Ta at the coincidence interface of Mo(110) with Ta-terminated WC-type TaN(0001), one solute atom per 1.05 nm², matched at 15:14 surface cells, rotated by 0.4°, TaN strained by 1.4% and -0.7% by PBEsol (remark: not checked against measurements; an idealized interface, with no sites tried inside the TaN) -> segregation energy at the preferred site with respect to the substitutional position in bulk Mo (negative = exothermic) 0.05 eV
grain-boundary Cl in bcc Mo, S3 (111)[11̄0] symmetric tilt boundary, substituting on the most compressed Mo site, one solute atom per 0.69 nm² by r2SCAN (remark: this method missed its lab check) -> impurity segregation energy with respect to the substitutional position in bulk Mo (negative = attractive) -1.93 eV
F at the coincidence interface of Mo(110) with β-Si3N4(0001), one solute atom per 1.05 nm², matched at 15:2 surface cells, rotated by 19.5°, Si3N4 strained by 3.6% and 1.5% by RPBE (remark: not checked against measurements; an idealized interface, with no sites tried inside the Si3N4; a lower, rearranged form isn't counted) -> segregation energy at the preferred site with respect to the substitutional position in bulk Mo (negative = exothermic) -4.16 eV
Ta at the Mo/SiO₂ coincidence phase boundary, (110) plane of Mo against the O-terminated (0001) plane of α-quartz SiO₂, substituting on the most compressed Mo site, one solute atom per 1.19 nm², matched at 17:6 surface cells, rotated by 4.7°, SiO2 strained by -0.9% and -4.3% by r2SCAN (remark: not checked against measurements; an idealized interface, with no sites tried inside the SiO2; the partner has distorted) -> impurity segregation energy with respect to the substitutional position in bulk Mo (negative = attractive) -0.37 eV
niobium at the coincidence-lattice interface of molybdenum (110) with the nitrogen-terminated (111) face of TiN, substituting on the most compressed Mo site, one solute atom per 0.98 nm², matched at 14:13 surface cells, rotated by 0.8°, TiN strained by 0.2% and -2.7% by r2SCAN (remark: not checked against measurements; an idealized interface, with no sites tried inside the TiN) -> impurity segregation energy with respect to the substitutional position in bulk Mo (negative = attractive) -0.64 eV
interfacial Mn in the Mo(110)/Al₂O₃(0001) coincidence interface (alpha polymorph of Al₂O₃, Al-terminated), most stable interstitial site, one solute atom per 0.77 nm², matched at 11:4 surface cells, rotated by 7.1°, Al2O3 strained by 2.4% and -3.9% by r2SCAN (remark: not checked against measurements; an idealized interface, with no sites tried inside the Al2O3; the cell's two interfaces act on each other across the thin layer) -> impurity segregation energy with respect to the substitutional position in bulk Mo (negative = attractive) -0.89 eV
chlorine at the Mo(110)//bcc Ta(110) coincidence interphase boundary, one solute atom per 0.63 nm², matched at 9:8 surface cells, rotated by 19.5°, Ta strained by 1.1% and 1.1% by r2SCAN (remark: not checked against measurements; an idealized interface, with no sites tried inside the Ta; an atom of the conductor has entered the other material) -> segregation energy at the preferred site with respect to the substitutional position in bulk Mo (negative = exothermic) -1.84 eV